Computed values

Calculations on a vertical HfSeS/MoₓW₁₋ₓTe₂ (x = 0.5) heterostructure of monolayers with HSE06 with r2SCAN's spin-orbit shift yield a calculated bandgap of Mo₀.₅W₀.₅Te₂ of 1.29 eV and a calculated bandgap of HfSeS of 1.41 eV.
With r2SCAN+rVV10, we obtain for Fm-3m Al(110) on Fm-3m CeO2(110), fit 3 (remark: this method failed a lab check: work of separation) a work of separation per unit area of 2.48 J m-2.
Calculations on a film of Pd₂B(010) on BeO(11-20) with r2SCAN+rVV10 yield a shortest interatomic distance across the interface of 2.33 Å and an interface dipole Δ of 0.487 eV.
Calculations on a film of NaBr(100) on SrS₂(001), lattice match 2 with r2SCAN+rVV10 yield a work of separation per unit area of 0.316 J m-2, a shortest interatomic distance across the interface of 2.90 Å and an interface dipole Δ of -0.233 eV.
With r2SCAN+rVV10, we obtain for a film of Pt(100) on monoclinic HfO₂(10-1) a shortest interatomic distance across the interface of 1.97 Å and an interface dipole Δ of 0.860 eV.
Calculations on the InₓAl₁₋ₓAs (x = 0.625)/Al₀.₂₅Ga₀.₇₅As₀.₅Sb₀.₅ interface on a (001) InP substrate with HSE06 with spin–orbit coupling yield a conduction band offset of Al₀.₂₅Ga₀.₇₅As₀.₅Sb₀.₅ with respect to In₀.₆₂₅Al₀.₃₇₅As of 0.345 eV, a valence band offset of In₀.₆₂₅Al₀.₃₇₅As with respect to Al₀.₂₅Ga₀.₇₅As₀.₅Sb₀.₅ of -0.434 eV, a calculated bandgap of In₀.₆₂₅Al₀.₃₇₅As of 1.15 eV and a calculated bandgap of Al₀.₂₅Ga₀.₇₅As₀.₅Sb₀.₅ of 1.06 eV.
With r2SCAN+rVV10 with HSE06 band edges, we obtain for a film of BaO(100) on As₂Te₃(001), lattice match 2 a valence band offset of BaO with respect to As₂Te₃ of -1.03 eV and a conduction band offset of BaO with respect to As₂Te₃ of 1.53 eV.
With r2SCAN+rVV10, we obtain for a film of WN(0001) on BiF₃(100) (remark: this method failed a lab check: work of separation) a work of separation per unit area of 2.20 J m-2.
Calculations on P63mc GaN(10-10) on R-3c TeO3(01-12) with r2SCAN+rVV10 with HSE06 band edges yield a valence band offset of GaN with respect to TeO₃ of 1.70 eV and a conduction band offset of GaN with respect to TeO₃ of 1.75 eV.
Calculations on a film of Ag(100) on SnF₄(001) with r2SCAN+rVV10 (remark: this method failed a lab check: work of separation) yield a work of separation per unit area of 0.557 J m-2.
Calculations on I-42d AgGaS2(101) on F-43m ZnSe(110) with r2SCAN+rVV10 yield a work of separation per unit area of 0.396 J m-2, a shortest interatomic distance across the interface of 2.38 Å and an interface dipole Δ of -0.169 eV.
With r2SCAN+rVV10, we obtain for a film of AlN(10-10) on Rb₂HgO₂(101) a work of separation per unit area of 0.918 J m-2, a shortest interatomic distance across the interface of 1.77 Å and an interface dipole Δ of 2.62 eV.
With r2SCAN+rVV10, we obtain for a film of bcc W(110) on NiAl(110) a work of separation per unit area of 4.62 J m-2, a shortest interatomic distance across the interface of 2.57 Å and a work function difference (W minus NiAl) of -0.153 eV.
With r2SCAN+rVV10, we obtain for a film of Li(100) on Ba₂Nb₅O₉(001) a work of separation per unit area of 1.93 J m-2, a shortest interatomic distance across the interface of 1.89 Å and a work function difference (Li minus Ba₂Nb₅O₉) of -0.0618 eV.
Calculations on a film of Ti₂O(0001) on AlN(10-10) with r2SCAN+rVV10 yield a shortest interatomic distance across the interface of 2.01 Å and an interface dipole Δ of 1.12 eV.
Calculations on a film of MgSe(100) on Bi₂O₂Se(101) with r2SCAN+rVV10 with HSE06 band edges yield a valence band offset of MgSe with respect to Bi₂O₂Se of 0.208 eV and a conduction band offset of MgSe with respect to Bi₂O₂Se of 1.80 eV.
With DFT-r2SCAN, we obtain for YNiAl (20-21) in P-62m, hexagonal (ISPIN = 1) a surface formation energy of 1.47 J m-2.
With r2SCAN+rVV10, we obtain for Im-3m Cr(100) on Fm-3m MgO(100), fit 2 a shortest interatomic distance across the interface of 2.42 Å and an interface dipole Δ of 2.06 eV.
Calculations on the YNi₂(100)/AlN(10-10) interface with r2SCAN+rVV10 with HSE06 band edges (remark: this method failed a lab check: a barrier's change between two metals on one substrate) yield a barrier height Φ_Bn of 2.40 eV and a barrier height Φ_Bp of 3.25 eV.
Calculations on rock-salt HfC in Fm-3m with DFT-r2SCAN yield a compression modulus of 246 GPa. As measured, it has a bulk modulus of 243 GPa (rock salt, single crystal, from measured single-crystal elastic constants).
Calculations on the Ta(110)–MgO(110) interface with r2SCAN+rVV10 with HSE06 band edges yield a barrier height Φ_Bn of 2.39 eV.
Calculations on In0.125Al0.625Ga0.25As0.5Sb0.5/InP on InP(001) with HSE06 with spin–orbit coupling yield a conduction band offset of InP with respect to In₀.₁₂₅Al₀.₆₂₅Ga₀.₂₅As₀.₅Sb₀.₅ of -0.728 eV, a valence band offset of In₀.₁₂₅Al₀.₆₂₅Ga₀.₂₅As₀.₅Sb₀.₅ with respect to InP of 0.588 eV, a calculated bandgap of In₀.₁₂₅Al₀.₆₂₅Ga₀.₂₅As₀.₅Sb₀.₅ of 1.52 eV and a calculated bandgap of InP of 1.38 eV.
Calculations on a film of LiCl(100) on c-BN(100) with r2SCAN+rVV10 yield a work of separation per unit area of 1.16 J m-2, a shortest interatomic distance across the interface of 1.96 Å and an interface dipole Δ of -0.714 eV.
Calculations on a film of LiCl(100) on KBr(100) with r2SCAN+rVV10 yield a work of separation per unit area of 0.198 J m-2, a shortest interatomic distance across the interface of 2.67 Å and an interface dipole Δ of 0.186 eV.